DFT results

formula & case & theory & remark & result \\
\hline
gaseous MoCp2(OH)2 & name: bis(cyclopentadienyl)dihydroxomolybdenum & ωB97M-V//ωB97X-D3(BJ) & - & Mo 4d share of the orbital emptied by vertical ionization 75 %; C 2p share of the orbital emptied by vertical ionization 15 %; O 2p share of the orbital emptied by vertical ionization 5 %; root-mean-square radius of the orbital emptied by vertical ionization 1.5 Å \\
gaseous MoF2(NH2) & name: amidodifluoromolybdenum & ωB97M-V//ωB97X-D3(BJ) & - & Mo 4d share of the orbital emptied by vertical ionization 79 %; F 2p share of the orbital emptied by vertical ionization 18 %; root-mean-square radius of the orbital emptied by vertical ionization 1.2 Å \\
gaseous MoH6 & name: molybdenum hexahydride & ωB97M-V//ωB97X-D3(BJ) & - & Mo 4d share of the orbital emptied by vertical ionization 70 %; H 1s share of the orbital emptied by vertical ionization 28 %; root-mean-square radius of the orbital emptied by vertical ionization 1.4 Å \\
gaseous Mo(CO)(NH3) & name: ammine(carbonyl)molybdenum & ωB97M-V//ωB97X-D3(BJ) & - & Mo 4d share of the orbital emptied by vertical ionization 60 %; C 2p share of the orbital emptied by vertical ionization 21 %; O 2p share of the orbital emptied by vertical ionization 16 %; root-mean-square radius of the orbital emptied by vertical ionization 1.6 Å \\
gaseous MoF2Cl & name: chlorodifluoromolybdenum & ωB97M-V//ωB97X-D3(BJ) & - & Mo 4d share of the orbital emptied by vertical ionization 78 %; F 2p share of the orbital emptied by vertical ionization 18 %; root-mean-square radius of the orbital emptied by vertical ionization 1.2 Å \\
gaseous Mo(CO)4(SMe2) & name: tetracarbonyl(dimethyl sulfide)molybdenum & ωB97M-V//ωB97X-D3(BJ) & - & Mo 4d share of the orbital emptied by vertical ionization 66 %; O 2p share of the orbital emptied by vertical ionization 18 %; C 2p share of the orbital emptied by vertical ionization 12 %; root-mean-square radius of the orbital emptied by vertical ionization 1.8 Å \\
gaseous Mo(C4H6) & name: (butadiene)molybdenum & ωB97M-V//ωB97X-D3(BJ) & a ground state's spin is unsure & Mo 4d share of the orbital emptied by vertical ionization 79 %; C 2p share of the orbital emptied by vertical ionization 18 %; root-mean-square radius of the orbital emptied by vertical ionization 1.5 Å \\
gaseous Mo(CO)2(PMe3) & name: dicarbonyl(trimethylphosphine)molybdenum & ωB97M-V//ωB97X-D3(BJ) & - & Mo 4d share of the orbital emptied by vertical ionization 74 %; C 2p share of the orbital emptied by vertical ionization 11 %; O 2p share of the orbital emptied by vertical ionization 11 %; root-mean-square radius of the orbital emptied by vertical ionization 1.7 Å \\
gaseous Mo(NtBu)(NMe2)2 & name: (tert-butylimido)bis(dimethylamido)molybdenum & ωB97M-V//ωB97X-D3(BJ) & a ground state's spin is unsure & Mo 4d share of the orbital emptied by vertical ionization 70 %; Mo 5s share of the orbital emptied by vertical ionization 23 %; root-mean-square radius of the orbital emptied by vertical ionization 1.5 Å \\
gaseous Mo(O2CH)2 & name: bis(formato)molybdenum & ωB97M-V//ωB97X-D3(BJ) & - & Mo 4d share of the orbital emptied by vertical ionization 73 %; Mo 5s share of the orbital emptied by vertical ionization 16 %; O 2p share of the orbital emptied by vertical ionization 6 %; root-mean-square radius of the orbital emptied by vertical ionization 1.4 Å \\
gaseous MoF3(NH2) & name: amidotrifluoromolybdenum & ωB97M-V//ωB97X-D3(BJ) & - & Mo 4d share of the orbital emptied by vertical ionization 62 %; F 2p share of the orbital emptied by vertical ionization 20 %; N 2p share of the orbital emptied by vertical ionization 13 %; share of the orbital emptied by vertical ionization that lies outside the free atoms' occupied shells 5 %; root-mean-square radius of the orbital emptied by vertical ionization 1.4 Å \\
gaseous MoCl4Br & name: bromotetrachloromolybdenum & ωB97M-V//ωB97X-D3(BJ) & - & Mo 4d share of the orbital emptied by vertical ionization 60 %; Cl 3p share of the orbital emptied by vertical ionization 29 %; Br 4p share of the orbital emptied by vertical ionization 8 %; root-mean-square radius of the orbital emptied by vertical ionization 1.7 Å \\
gaseous MoSF2 & name: difluorosulfidomolybdenum & ωB97M-V//ωB97X-D3(BJ) & - & Mo 4d share of the orbital emptied by vertical ionization 79 %; F 2p share of the orbital emptied by vertical ionization 18 %; root-mean-square radius of the orbital emptied by vertical ionization 1.2 Å \\